DFT results

1. α-cristobalite SiO2(101) with 4.9 single silanols per nm², surface O atom (bonded to H and Si, and to Ga of the adsorbate; donating an H bond to O; 0.1 Å below the adsorbate-free surface's top heavy atom) beside the adsorbed product of the step O-GaEt2* + O3 → O-GaEt(OOOEt)* (earlier: GaEt3 binds at O-H and loses Et as C2H6), coverage 0.61 per nm²: r²SCAN+rVV10 (remark: the product may have lower forms) r(O-H) 0.97 Å, r(O-Si) 1.67 Å, O–Ga(ads) bond length 2.14 Å, donated H-bond length (H···O) 2.27 Å
2. hydroxyl-covered monoclinic ZrO₂(1̄11) with a bridging OH density of 4.5 × 10¹⁴ cm⁻², O atom (in C6H17HfN2O; bonded to H and Hf, and to Zr of the surface) of the adsorbed product of the step O-Hf(NEtMe)3* + H2O → O-Hf(NEtMe)2(OH)* + HNEtMe (earlier: Hf(NEtMe)4 binds at O-H and loses NEtMe as HNEtMe), surface coverage 0.75 nm⁻²: r²SCAN+rVV10 (remark: the product may have lower forms) r(O-H) 0.96 Å, r(O-Hf) 2.10 Å, adsorbate–substrate bond distance d(O–Zr) 2.21 Å, Δz above the uppermost heavy atom of the adsorbate-free surface 0.9 Å